We ran HSE06 hybrid DFT on V_O in a monoclinic-HfO2(010) stack between TiN(001) electrodes (4.4 Å from the electrode's outer plane at interface 1, in the monoclinic HfO2, at a site bonded to 4 Hf, 9.4×10¹³ per cm²) (remark: one site in one model; another form of the defect shifts it differently; only its sign was checked against measurements) and found that its electron injection barrier shift (positive = EWF increase) is 0.10 eV.